{"compound": "W2AlInO8", "space_group": "P-3m1", "method": "DFT-LDA", "remark": "doubtful: it includes the strain energy of another functional's geometry", "enthalpy of formation [eV atom⁻¹]": -2.0}
{"compound": "Cs2KRbTe4Se2", "space_group": "Cm", "method": "DFT (PBEsol)", "enthalpy of formation [eV atom⁻¹]": -0.7}